Formula  Symmetry  Case  Theory  Result
FeMgGe  P4/nmm, No. 129  -  r²SCAN  bulk modulus K 87 GPa
Al$_2$BaSb$_2$O$_7$  R32, No. 155  -  r2SCAN+rVV10  G 25 GPa; Young's modulus 66 GPa
TiC  Pm-3m  -  r2SCAN, from the Fermi surface  mean plasma frequency 6.32 eV
CdCu$_2$GeTe$_2$S$_2$  C2, No. 5  temperature: 600, bands: hse06, carriers: holes, doping: 19  AMSET without the carriers' screening of phonons (r2SCAN's bands fitted to HSE06's, with spin-orbit coupling)  relative contribution of polar optical phonons to hole scattering in the pure crystal at 600 K 90 %; polar optical phonon scattering rate of holes in the pure crystal at 600 K 50.1 per ps; AMSET thermopower at 600 K for 10¹⁹ cm⁻³ hole doping 352 μV K⁻¹
Ag$_5$Mg$_2$Li$_5$  C2/m, No. 12  -  r²SCAN  calculated E$_{gap}$ 0.00 eV
NiIr3Si2  P21/m  (013) surface, no spin  r²SCAN  surface energy σ 2.07 J/m²
TmTb$_3$  I4/mmm, No. 139  -  r²SCAN  superconducting gap variation over the Fermi surface (r2SCAN) 27 %; r2SCAN superconducting coherence length in the clean limit 89 nm; London magnetic penetration depth of the defect-free crystal from r2SCAN 62 nm; electron–phonon coupling constant times mean square phonon energy in r2SCAN 61 meV²; logarithmic average phonon frequency ω$_{log}$ in r2SCAN 7.9 meV; depairing current density J$_d$ of the defect-free crystal 29 MA/cm²
Mg3ZnS4  Pmn21  temperature: 300  r²SCAN  highest principal lattice thermal conductivity (LTC) at room temperature from an r2SCAN phonon BTE calculation 14.48 W m-1 K-1; isotope-pure κ$_{ph}$ at room temperature, averaged over directions (BTE, r2SCAN) 14.51 W m-1 K-1; four-phonon scattering fraction for heat-carrying modes at room temperature from the Boltzmann transport equation with r2SCAN 9.3 %; Λ$_{50}$ at room temperature (phonon BTE, r2SCAN) 96.5 nm; κ$_{lat}$ along the a axis at room temperature from the phonon Boltzmann equation in r2SCAN 14.29 W m-1 K-1; lattice contribution to the thermal conductivity along b at room temperature (Boltzmann transport, r2SCAN meta-GGA) 12.79 W m-1 K-1
SnPdAs  P2$_1$/c, No. 14  (10-1)-oriented surface  r²SCAN  E$_{vac}$ − E$_F$ 4.78 eV
Na2Tl3Bi  C2/m  -  r2SCAN+rVV10  bulk modulus K 30 GPa
KCrO3F  P1  -  HSE  calculated E$_{gap}$ 4.29 eV
FeMnZr  Amm2, No. 38  (100)-oriented surface  r²SCAN  surface energy σ 2.22 J/m²
TlSr2BiO6  C2/m  -  r²SCAN  magnetic moment 0.00 Bohr magnetons per atom
Zn$_3$Mo  I4/mmm, No. 139  -  r²SCAN  heat of formation 0.19 eV/atom
Pd$_2$Mo  Immm, No. 71  -  r2SCAN+rVV10, from the Fermi surface  mean plasma frequency 5.71 eV
bcc Fe  Im-3m, No. 229  -  r2SCAN, with independent particles  Im(ñ) of the film at 193 nm 1.54; film RI at 193 nm 0.81